Simulation summary

crystal; space group; system; functional; remark; result
the reaction Ta(C2H4)Cl4* → TaCl4* + C2H4* on Al-terminated Al3Ta(110); -; -; RPBE//rev-vdW-DF2; "this method puts whole depositions too far uphill; the program warned about an electronic state"; reaction energy (each species adsorbed separately) -0.56 eV
gaseous Sn(PMe3)2Cl4; -; from the crystal with space group P21/c, 2 formula units per primitive cell; rev-vdW-DF2; -; "dipole moment 0.82 D; lowest harmonic wavenumber 7 cm-1; mean Sn-Cl bond length 2.477 Å; mean Sn-P bond length 2.608 Å"
amorphous InGaZnO₄ generated with a cooling rate of 3 K/ps; -; "O atom (of a hydroxyl; neighbours Zn at 1.94 Å (which has 5 O), In at 2.41 Å (5 O); H at 0.971 Å; 0.97 Å from the defect) at interstitial H (charge -1; as a hydroxyl; nearest metals Zn at 2.3 Å, Ga at 2.3 Å, In at 2.5 Å, Ga at 2.8 Å and In at 2.8 Å)"; LAK ΔSCF on r²SCAN geometries; "a learned potential made the glass; it may ionize in a larger cell; metals trap two of the electrons, and in HSE06 such forms are almost never as stable as charge +1; without the cell's charged background, about 0.2 eV higher per unit of positive charge"; core-level O 1s binding-energy shift (relative to its element's mean in the defect-free film) 0.47 eV
In-Ga-Zn oxide (amorphous, 1:1:4 metal atomic ratio); -; "O atom (bonded to 2 In and 1 Zn; 3.76 Å from the defect) at interstitial H (charge -1; as a hydroxyl; nearest metals Zn at 2.2 Å, Zn at 2.3 Å, In at 2.5 Å, Zn at 2.7 Å and Zn at 2.9 Å)"; DFT-r2SCAN; "such values missed their lab check; a learned potential made the glass; metals trap two of the electrons, and in HSE06 such forms are almost never as stable as charge +1; includes a lasting rearrangement of the glass"; "quadrupole coupling C_Q of ¹⁷O 4.49 MHz; field-gradient asymmetry η 0.84"
gas-phase oxidative-addition pathway from Ru(C₆H₆) + Si₂H₆ to Ru(C₆H₆)(SiH₃)₂; -; -; ωB97X-D3(BJ) (ωB97X-V for some structures); "a species has a lower, rearranged form; the bond is only partly broken in the product; a species is a high-lying triplet, not what would really form"; "reaction entropy at 298 K and 1 bar -140.8 J/(mol K); zero-point contribution to the reaction enthalpy 7.5 kJ/mol"
In-Ga-Zn oxide (amorphous, 1:4:1 metal atomic ratio); -; "O atom (bonded to 2 In and 1 Ga; 2.58 Å from the defect) at an O vacancy holding one H (charge +1; as H on metal; the missing O was bonded to 1 In and 2 Ga; nearest metals Ga at 1.7 Å, Ga at 1.9 Å, In at 2.2 Å, Ga at 3.4 Å and In at 3.4 Å)"; DFT-r2SCAN; "such values missed their lab check; a learned potential made the glass"; "quadrupole coupling C_Q of ¹⁷O 5.27 MHz; field-gradient asymmetry η 0.14"
otherwise hydrogen-covered silicon (110) surface; -; reaction SiH3CH3(g) → SiH2CH3* + H* (dissociative adsorption) at two bonded surface atoms (bare Ge and bare Ge), 1.25 nm² slab cell; r²SCAN+rVV10; this method missed its lab check on barriers; "activation barrier (from the adsorbed state) 0.68 eV; transition-state energy (relative to the separated reactants) 0.25 eV; reverse barrier 2.04 eV; overall barrier (largest rise from any state to a later one) 0.68 eV"
gas-phase dissociation BMe(OH)2 → BMe(OH) + OH; -; -; r²SCAN-D4//ωB97X-D3(BJ); not checked against measurements; bond dissociation energy at 0 K 6.06 eV
gas-phase dissociative ionization e⁻ + Te(iPr)Cl → TeCl⁺ + iPr + 2 e⁻; -; -; CCSD(T)//ωB97X-D3(BJ); not checked against measurements; thermochemical threshold energy at 0 K 10.98 eV
gaseous SnMe2F; -; name: fluorodimethyltin; binary-encounter-Bethe (BEB) theory on Hartree-Fock orbitals with an ωB97M-V threshold; not checked against measurements; "total electron-impact ionization cross section at 70 eV 10.2 Å²; total electron-impact ionization cross section at 100 eV 10.0 Å²; total electron-impact ionization cross section at 200 eV 8.00 Å²; total electron-impact ionization cross section at 500 eV 4.73 Å²; total electron-impact ionization cross section at 1000 eV 2.88 Å²"
HfF₄(100); -; reaction HfH* + F* + SiH4(g) → HfH2* + SiH3F(g) at a top Hf atom (originally bonded to 6 F), lateral cell area of 1.52 nm²; rev-vdW-DF2//r²SCAN+rVV10; not checked against measurements; reaction energy of the ligand's uptake 0.97 eV
rutile SnO₂; P4₂/mnm, no. 136; Si interstitial; DFT-HSE06; this charge state isn't settled; distance from the Si atom to its nearest neighbour, O (charge +4) 1.71 Å
gaseous SiHCl2I; -; name: dichloroiodosilane; ωB97M-V//ωB97X-D3(BJ); -; "vertical ionization energy 10.04 eV; adiabatic ionization energy 9.68 eV"
H at the coincidence interface of Rh(111) with Ti-terminated TiN(111); -; one solute atom per 1.00 nm², matched at 16:13 surface cells, rotated by 13.9°, TiN strained by -0.4% and -0.4%; RPBE; "the same calculation in r2SCAN missed its lab check; an idealized interface, with no sites tried inside the TiN; the conductor would break within itself first"; Rice-Wang change in the work of separation per solute atom (negative if embrittling) (solute on the Rh fracture surface) -0.48 eV
H at an interstitial site in amorphous In-Ga-Zn oxide (In:Ga:Zn = 4:2:3 at. ratio); -; mean across sites; DFT-HSE06; "a learned potential made the glass; not checked against measurements; in r2SCAN it would probably ionise first at some sites"; lowest single-hop barrier (charge -1, H moves among the metals) 0.78 eV
hybrid organosilica glass (SiCOH) with CH₂ substituted for one in four bridging oxygens (simulation cell Si₃₂C₁₆O₄₈H₃₂); -; one triplet O2 molecule; rev-vdW-DF2 on r²SCAN+rVV10 geometries; "not checked against measurements; the glass is a bond-switching model; the search can miss sites where the gas takes an electron or reacts"; solution energy at the lowest site (from the free gas, negative if bound, median over 5 cells) -0.25 eV
(Al, Ta) co-doped rutile TiO₂ with 1 Al and 1 Ta on Ti sites in 8 formula units; -; coherent (110) epitaxy on MoO₂, most stable of the configurations tested, Cm, axes in the ideal rutile setting with a ≤ b; DFT (LDA); "the same calculation in PBEsol on the r2SCAN+rVV10 structure missed its lab check; for one orientation of the dopants"; "optical permittivity along a 6.05; optical permittivity along b 6.05; optical permittivity along c 7.31"
a free-standing (110) film of 18 cation layers cut from anatase (I41/amd) TiO2; -; bare; one-shot HSE06 on r²SCAN+rVV10 orbitals and geometries; "not checked against measurements; one-shot gaps come out too wide in this compound; the k-mesh can miss a band edge"; "electron affinity (mean of both faces) 3.83 eV; calculated band gap (counting any surface states) 4.13 eV"
gas-phase reaction NiCl2(NHMe2) → NiCl2 + HNMe2; -; -; a collision-limit estimate on ωB97M(2)//PBE0-D3(BJ); not checked against measurements; "log10 of an upper bound on the high-pressure rate constant in s⁻¹ (200 °C) 1.4; log10 of an upper bound on the high-pressure rate constant in s⁻¹ (300 °C) 4.2; log10 of an upper bound on the high-pressure rate constant in s⁻¹ (400 °C) 6.1"
In-Ga-Zn oxide (amorphous, 3:1:2 metal atomic ratio); -; "Zn atom (bonded to 4 O; 2.95 Å from the defect) at an O vacancy holding two H (charge 0; as two H on metals; the missing O was bonded to 2 In and 1 Ga; nearest metals In at 1.8 Å, Ga at 2.1 Å, In at 2.4 Å, Ga at 3.1 Å and Zn at 3.4 Å)"; LAK on r²SCAN geometries; "such values missed their lab check; a learned potential made the glass; includes a lasting rearrangement of the glass"; quadrupole coupling C_Q of ⁶⁷Zn 27.5 MHz
BN; F-43m; Fe on B's site, neutral, 5 unpaired electrons; PBEsol (partly with r²SCAN force constants) + T-matrix; "not checked against measurements; leaves out scattering by the defect's spin or reorientation"; resonant phonon-scattering frequency 7.0 THz
the gas-phase reaction PH2(OiPr) → PH3 + Me2CO; -; -; ωB97M(2)//PBE0-D3(BJ); not checked against measurements; reaction enthalpy at 298 K 43.6 kJ/mol
gas-phase DEA channel SnCl₃(NC₄H₈) + e⁻ → SnCl₃ + NC₄H₈⁻; -; ligand: pyrrolidino; ωB97M-V//ωB97X-D3(BJ); not checked against measurements; thermochemical threshold energy at 0 K 1.97 eV
amorphous SiO₂ surface bearing 4.1 OH groups per nm²; -; "reaction C6H15OSi* + H* → C6H16OSi at a full inhibitor layer of (tert-butyl)(dimethylamino)dimethylsilane (bound by SiMe2(tBu)(NMe2) + H* → SiC6H15* + C2H7N; 2.1 per nm²), lateral cell area: 1.45 nm²"; r²SCAN+rVV10; "one patch of a glass that a learned potential made; the slab has a lower form"; "H-O distance at the transition state (a bond that the reaction forms) 1.03 Å; O-Si distance at the transition state (a bond that the reaction forms) 2.11 Å; O-H distance at the transition state (a bond that the reaction breaks) 1.53 Å; O-Si distance at the transition state (a bond that the reaction breaks) 1.74 Å; lower bound on the transition state's imaginary frequency 221 cm-1; zero-point correction to the activation barrier -0.06 eV"